When ordered SrTe₀.₂₅Se₀.₇₅ [P2/c] is calculated with r2SCAN+rVV10, the rms displacement at 298 K (Se, a) is 0.099 Å, the rms displacement at 298 K (Se, b) is 0.099 Å and the rms displacement at 298 K (Se, c) is 0.099 Å.

When Mg₃Al₁₄O₂₄ [Cm] is calculated with r2SCAN, the rms displacement at 298 K (O, a) is 0.064 Å, the rms displacement at 298 K (O, b) is 0.062 Å and the rms displacement at 298 K (O, c) is 0.064 Å.

When Na₂CdTeS [P3m1] is calculated with r2SCAN+rVV10, the rms displacement at 298 K (Na, c) is 0.163 Å, the rms displacement at 298 K (Na, perpendicular to c) is 0.151 Å, the rms displacement at 298 K (Cd, c) is 0.133 Å, the rms displacement at 298 K (Cd, perpendicular to c) is 0.132 Å, the rms displacement at 298 K (Te, c) is 0.123 Å and the rms displacement at 298 K (Te, perpendicular to c) is 0.121 Å.

We ran r2SCAN+rVV10 on lead(II) formate (C₂H₂O₄Pb) [P2₁2₁2₁] and found that its rms displacement at 298 K (C, a) is 0.127 Å, its rms displacement at 298 K (C, b) is 0.133 Å, its rms displacement at 298 K (C, c) is 0.133 Å, its rms displacement at 298 K (O, a) is 0.142 Å, its rms displacement at 298 K (O, b) is 0.143 Å and its rms displacement at 298 K (O, c) is 0.161 Å.

When CuAl₃As₂Se₂ [P4̄m2] is calculated with r2SCAN, the rms displacement at 298 K (Se, c) is 0.093 Å and the rms displacement at 298 K (Se, perpendicular to c) is 0.095 Å.

We ran r2SCAN+rVV10 on Al2SbAs [P-4m2] and found that its rms displacement at 298 K (Al, c) is 0.098 Å, its rms displacement at 298 K (Al, perpendicular to c) is 0.099 Å, its rms displacement at 298 K (Sb, c) is 0.091 Å, its rms displacement at 298 K (Sb, perpendicular to c) is 0.093 Å, its rms displacement at 298 K (As, c) is 0.093 Å and its rms displacement at 298 K (As, perpendicular to c) is 0.091 Å.

When K₃Tl₅Br₈ [R3̄m] is calculated with r2SCAN+rVV10, the rms displacement at 298 K (K, c) is 0.183 Å, the rms displacement at 298 K (K, perpendicular to c) is 0.177 Å, the rms displacement at 298 K (Tl, c) is 0.185 Å, the rms displacement at 298 K (Tl, perpendicular to c) is 0.191 Å, the rms displacement at 298 K (Br, c) is 0.187 Å and the rms displacement at 298 K (Br, perpendicular to c) is 0.188 Å.

When Sr₂SiO₃Cl₂ [I4/m] is calculated with r2SCAN, the rms displacement at 298 K (Sr, c) is 0.118 Å, the rms displacement at 298 K (Sr, perpendicular to c) is 0.094 Å, the rms displacement at 298 K (Si, c) is 0.081 Å, the rms displacement at 298 K (Si, perpendicular to c) is 0.072 Å, the rms displacement at 298 K (O, c) is 0.102 Å and the rms displacement at 298 K (O, perpendicular to c) is 0.094 Å.

When MAX-phase Mo₂GaC is calculated with r2SCAN, the rms displacement at 298 K (Mo, c) is 0.064 Å, the rms displacement at 298 K (Mo, perpendicular to c) is 0.059 Å, the rms displacement at 298 K (Ga, c) is 0.059 Å, the rms displacement at 298 K (Ga, perpendicular to c) is 0.093 Å, the rms displacement at 298 K (C, c) is 0.077 Å and the rms displacement at 298 K (C, perpendicular to c) is 0.064 Å.

We ran r2SCAN on shandite-type Co₃InSnS₂ and found that its rms displacement at 298 K (Co, c) is 0.079 Å, its rms displacement at 298 K (Co, perpendicular to c) is 0.068 Å, its rms displacement at 298 K (In, c) is 0.066 Å, its rms displacement at 298 K (In, perpendicular to c) is 0.095 Å, its rms displacement at 298 K (Sn, c) is 0.140 Å and its rms displacement at 298 K (Sn, perpendicular to c) is 0.063 Å.

We ran r2SCAN on Zr₄Zn₂O [C2/m] and found that its rms displacement at 298 K (O, a) is 0.073 Å, its rms displacement at 298 K (O, b) is 0.069 Å and its rms displacement at 298 K (O, c) is 0.082 Å.

We ran r2SCAN+U on C8H8N2Na2O14U [P-1] and found that its rms displacement at 298 K (Na, a) is 0.145 Å, its rms displacement at 298 K (Na, b) is 0.156 Å, its rms displacement at 298 K (Na, c) is 0.149 Å, its rms displacement at 298 K (U, a) is 0.108 Å, its rms displacement at 298 K (U, b) is 0.099 Å and its rms displacement at 298 K (U, c) is 0.103 Å.

We ran r2SCAN on La₂Ni₂Zn [Immm] and found that its rms displacement at 298 K (La, a) is 0.120 Å, its rms displacement at 298 K (La, b) is 0.113 Å, its rms displacement at 298 K (La, c) is 0.118 Å, its rms displacement at 298 K (Ni, a) is 0.111 Å, its rms displacement at 298 K (Ni, b) is 0.151 Å and its rms displacement at 298 K (Ni, c) is 0.129 Å.

We ran r2SCAN+rVV10 on MgBe₂Te₃ [Cc] and found that its rms displacement at 298 K (Te, a) is 0.098 Å, its rms displacement at 298 K (Te, b) is 0.096 Å and its rms displacement at 298 K (Te, c) is 0.099 Å.

When Ba2Mg3H10 [C2/m] is calculated with r2SCAN, the rms displacement at 298 K (Ba, a) is 0.101 Å, the rms displacement at 298 K (Ba, b) is 0.101 Å, the rms displacement at 298 K (Ba, c) is 0.102 Å, the rms displacement at 298 K (Mg, a) is 0.097 Å, the rms displacement at 298 K (Mg, b) is 0.092 Å and the rms displacement at 298 K (Mg, c) is 0.110 Å.

We ran r2SCAN+U on BaNiF₅ [P2₁2₁2₁] and found that its rms displacement at 298 K (F, a) is 0.119 Å, its rms displacement at 298 K (F, b) is 0.115 Å and its rms displacement at 298 K (F, c) is 0.110 Å.

When Mg₂CoV₂O₈ [Cmce] is calculated with r2SCAN+U, the rms displacement at 298 K (V, a) is 0.065 Å, the rms displacement at 298 K (V, b) is 0.059 Å, the rms displacement at 298 K (V, c) is 0.061 Å, the rms displacement at 298 K (O, a) is 0.079 Å, the rms displacement at 298 K (O, b) is 0.079 Å and the rms displacement at 298 K (O, c) is 0.079 Å.

We ran r2SCAN on K4Ru(NO2)6 [R-3] and found that its rms displacement at 298 K (K, c) is 0.147 Å, its rms displacement at 298 K (K, perpendicular to c) is 0.157 Å, its rms displacement at 298 K (Ru, c) is 0.111 Å, its rms displacement at 298 K (Ru, perpendicular to c) is 0.102 Å, its rms displacement at 298 K (N, c) is 0.124 Å and its rms displacement at 298 K (N, perpendicular to c) is 0.121 Å.

We ran r2SCAN on Li₂CdSiO₄ [Pmn2₁] and found that its rms displacement at 298 K (Si, a) is 0.067 Å, its rms displacement at 298 K (Si, b) is 0.074 Å, its rms displacement at 298 K (Si, c) is 0.074 Å, its rms displacement at 298 K (O, a) is 0.085 Å, its rms displacement at 298 K (O, b) is 0.090 Å and its rms displacement at 298 K (O, c) is 0.090 Å.

When MgIn2HfO6 [R3] is calculated with r2SCAN, the rms displacement at 298 K (Mg, c) is 0.078 Å, the rms displacement at 298 K (Mg, perpendicular to c) is 0.072 Å, the rms displacement at 298 K (In, c) is 0.069 Å, the rms displacement at 298 K (In, perpendicular to c) is 0.063 Å, the rms displacement at 298 K (Hf, c) is 0.063 Å and the rms displacement at 298 K (Hf, perpendicular to c) is 0.061 Å.

We ran r2SCAN+U on Ca2CrO4Cl [Pbcm] and found that its rms displacement at 298 K (Ca, a) is 0.093 Å, its rms displacement at 298 K (Ca, b) is 0.086 Å, its rms displacement at 298 K (Ca, c) is 0.099 Å, its rms displacement at 298 K (Cr, a) is 0.070 Å, its rms displacement at 298 K (Cr, b) is 0.074 Å and its rms displacement at 298 K (Cr, c) is 0.074 Å.

We ran r2SCAN+rVV10 on ZnBeTe₂ [I4̄2d] and found that its rms displacement at 298 K (Zn, c) is 0.112 Å, its rms displacement at 298 K (Zn, perpendicular to c) is 0.109 Å, its rms displacement at 298 K (Be, c) is 0.105 Å, its rms displacement at 298 K (Be, perpendicular to c) is 0.107 Å, its rms displacement at 298 K (Te, c) is 0.091 Å and its rms displacement at 298 K (Te, perpendicular to c) is 0.091 Å.

When Sr₂Bi₂O₅ [Pnma] is calculated with r2SCAN, the rms displacement at 298 K (Sr, a) is 0.104 Å, the rms displacement at 298 K (Sr, b) is 0.084 Å, the rms displacement at 298 K (Sr, c) is 0.087 Å, the rms displacement at 298 K (Bi, a) is 0.096 Å, the rms displacement at 298 K (Bi, b) is 0.092 Å and the rms displacement at 298 K (Bi, c) is 0.090 Å.

When calcium zirconium sulfide (CaZrS₃) [Pnma] is calculated with r2SCAN, the rms displacement at 298 K (Ca, a) is 0.104 Å, the rms displacement at 298 K (Ca, b) is 0.087 Å, the rms displacement at 298 K (Ca, c) is 0.122 Å, the rms displacement at 298 K (Zr, a) is 0.084 Å, the rms displacement at 298 K (Zr, b) is 0.074 Å and the rms displacement at 298 K (Zr, c) is 0.085 Å.